Computed values

amorphous SiO2 film surface with an areal OH density of 4.1/nm², MoO2Cl2 adsorbed on a full inhibitor layer of (dimethylamino)dimethyl(3,3,3-trifluoropropyl)silane (bound by SiMe2(C2H4CF3)(NMe2) + H* → SiC5H10F3* + C2H7N; 2.1 per nm²), supercell area 1.45 nm², p_gas = 10 Pa | transition-state theory on r²SCAN+rVV10 (remark: not checked against measurements; one patch of a glass that a learned potential made; the slab has a lower form; with estimated vibrations) | log10 of the equilibrium fractional coverage of the molecular (non-dissociated) precursor state at 400 °C, ignoring its reactions: -9.2
bare TiN(100), tricarbonyl(cycloheptatriene)molybdenum adsorbed on a full inhibitor layer of trimethoxy(propyl)silane (bound by Si(nPr)(OMe)3 → SiC5H13O2* + CH3O*; 1.7 per nm²), less one molecule per cell,, 1.78 nm² cell, gas at 10 Pa | transition-state theory on r²SCAN+rVV10 (remark: not checked against measurements; with estimated vibrations) | log10 of the equilibrium fractional coverage of the molecular (non-dissociated) precursor state at 250 °C, ignoring its reactions: 0.0
bare Ru(0001), reaction Ru(acac)3 → C15H20O6Ru* + H* (by C-H scission; Ru(acac)3 = tris(acetylacetonato)ruthenium), 1.57 nm² cell | rev-vdW-DF2//r²SCAN+rVV10 (remark: r2SCAN+rVV10 missed its lab check on barriers) | transition-state level, with the zero of energy at the separated reactants: -2.89 eV
amorphous HfO2 film surface with an areal OH density of 6.7/nm², reaction C4H11O3Si* + H* → C4H10 + H2O3Si* at a full inhibitor layer of butyltrihydroxysilane (bound by Si(nBu)(OH)3 + OH* → SiC4H11O3* + H2O; 4.2 per nm²), A = 1.19 nm² per cell | transition-state theory on ωB97M-V//r²SCAN+rVV10 (remark: r2SCAN+rVV10 missed its lab check on layers' densities and losses; a higher saddle may lie on the way; one patch of a glass that a learned potential made; other bonds change too; with estimated vibrations) | log10(kf/s⁻¹) at 250 °C: -17.4
clean W(110) surface, Mo(CO)6 adsorbed on a full inhibitor layer of 1-octanethiol (bound by OctSH → C8H17S* + ½ H2; 6.1 per nm²), A = 1.48 nm² per cell | transition-state theory on optB88-vdW//r²SCAN+rVV10 (remark: not checked against measurements; with estimated vibrations) | log10(k_des/s⁻¹) for molecular desorption at 150 °C: 12.8
bare Cu(111), HfCl4 adsorbed on a full inhibitor layer of pinacolborane (bound by HBpin → BC6H12O2* + ½ H2; 2.7 per nm²), 1.48 nm² cell, gas at 10 Pa | transition-state theory on optB88-vdW//r²SCAN+rVV10 (remark: not checked against measurements; with estimated vibrations) | log10 of the equilibrium fractional coverage of the molecular (non-dissociated) precursor state at 250 °C, ignoring its reactions: -9.1
(110)-oriented Mo with a (2×1) superstructure of O in threefold hollows (one O per two surface Mo atoms), reaction [C4H9S]* + MoCl5 → Cl* + [C4H9S]MoCl4 at a full inhibitor layer of butanethiol (bound by BuSH → C4H9S* + ½ H2; 5.0 per nm²), supercell area 1.82 nm², p_gas = 10 Pa | transition-state theory on optB88-vdW//r²SCAN+rVV10 (remark: not checked against measurements; an unconfirmed saddle; each molecule is taken to wait as the bound ion; the adsorbed precursor is ionized, so this holds only at about one per cell; the separated products may be too high; with estimated vibrations) | common logarithm of the net per-site reaction rate in s⁻¹ at 250 °C, competition from other reactions ignored: -4.0 | common logarithm of the net per-site reaction rate in s⁻¹ at 400 °C, competition from other reactions ignored: -2.5 | common logarithm of the net per-site reaction rate in s⁻¹ at 550 °C, competition from other reactions ignored: -2.1
amorphous MoO3 with an OH density of 4.1 nm⁻², as a model of native Mo oxide, reaction O-[C6H11]* + Hf(NMe2)4 → O-Hf(NMe2)3* + [C6H11]NMe2 (Hf(NMe2)4 = tetrakis(dimethylamido)hafnium) at a full inhibitor layer of 3-hexyne (bound by hexyne + H* → C6H11*; 2.7 per nm²), supercell area 1.46 nm², p_gas = 10 Pa | transition-state theory on HSE06-D3(BJ)//r²SCAN+rVV10 (remark: not checked against measurements; a higher saddle may lie on the way; a structure isn't fully relaxed; from a constrained structure, not a true saddle; its electronic state is in doubt; one patch of a glass that a learned potential made; other bonds change too; the true top may be higher; with estimated vibrations) | base-10 logarithm of the reactive sticking coefficient, 250 °C: 0.0